First-principles data

Q: What does PET-OMat-S (machine-learned potential) give for MnCoNi2Te8 (C2/m) (remark: not the ground state; doubtful: it includes the strain energy of another functional's geometry)?
A: The ΔHf is -0.21 eV atom⁻¹.

Q: What does r²SCAN+D3(BJ) give for ZnVBaF₆ (P312, trigonal)?
A: The ΔHf is -3.25 eV atom⁻¹.

Q: What does WC give for ZnRh₂Sc₂ (Immm, orthorhombic) (remark: doubtful: it includes the strain energy of another functional's geometry)?
A: The ΔHf is -0.81 eV atom⁻¹.

Task: estimate the optB86b-vdW result for Pb₃BeS₂Te₂ (R3m, rhombohedral) (remark: doubtful: it includes the strain energy of another functional's geometry).
Answer: ΔHf -0.33 eV atom⁻¹

Task: estimate the RPA@r²SCAN result for IrBa₂H₅ (I4mm, tetragonal).
Answer: ΔHf -0.58 eV atom⁻¹

Task: estimate the PBEsol result for ScSe (P6₃/mmc, hexagonal).
Answer: ΔHf -1.68 eV atom⁻¹

Q: What does optB86b-vdW give for GaAl4PAs4 (Imm2)?
A: The ΔHf is -0.48 eV atom⁻¹.

Q: What does LDA give for PbSnSr₂Br₈ (C2/m, monoclinic)?
A: The ΔHf is -1.99 eV atom⁻¹.

Task: estimate the LDA result for Ca2PtAu (Amm2) (remark: doubtful: it includes the strain energy of another functional's geometry).
Answer: ΔHf -0.83 eV atom⁻¹

Task: estimate the MS-B86bl result for Au₂MgCa (P4/mmm, tetragonal).
Answer: ΔHf -0.69 eV atom⁻¹

Task: estimate the LDA result for SrPbHf2S6 (Imm2) (remark: doubtful: it includes the strain energy of another functional's geometry).
Answer: ΔHf -1.57 eV atom⁻¹

Q: What does PET-OMAD-S (machine-learned potential) give for PtAuSrSi₂ (I4̄m2, tetragonal)?
A: The ΔHf is -0.70 eV atom⁻¹.

Q: What does LDA give for Be₂CaP₂ (P3̄m1, trigonal)?
A: The ΔHf is -0.80 eV atom⁻¹.

Task: estimate the PET-OMAD-S (machine-learned potential) result for ZnIn2SnN4 (I-4).
Answer: ΔHf -0.04 eV atom⁻¹

Task: estimate the r²SCAN-L result for AlAgCu4 (F-43m).
Answer: ΔHf 0.01 eV atom⁻¹

Q: What does SCAN give for Nb₄GeSn₃ (P4̄3m, cubic) (remark: doubtful: it includes the strain energy of another functional's geometry)?
A: The ΔHf is 1.21 eV atom⁻¹.

Task: estimate the HSE06+D3(BJ) result for ZrHf₃Se₆Te₂ (P2/m, monoclinic).
Answer: ΔHf -1.39 eV atom⁻¹

Q: What does WC give for AuMg₂N (R3m, rhombohedral) (remark: doubtful: it includes the strain energy of another functional's geometry)?
A: The ΔHf is -0.62 eV atom⁻¹.

Q: What does PBEsol give for Rb2La2SSe3 (P3m1)?
A: The ΔHf is -1.81 eV atom⁻¹.

Task: estimate the r2SCAN result for NiCo₅Nb₂ (Cmmm, orthorhombic).
Answer: ΔHf -0.01 eV atom⁻¹

Task: estimate the r²SCAN+D3(BJ)-ATM result for Al₃AgZr₄ (I4/mmm, tetragonal).
Answer: ΔHf -0.37 eV atom⁻¹

Q: What does PBEsol give for TiSrP₂O₈ (C2/m, monoclinic)?
A: The ΔHf is -2.79 eV atom⁻¹.

Q: What does PBEsol give for RhKCs₂H₆ (Fm3̄m, cubic)?
A: The ΔHf is -0.35 eV atom⁻¹.

Q: What does MS-B86bl give for SnZr₆Al (P6̄m2, hexagonal)?
A: The ΔHf is -0.35 eV atom⁻¹.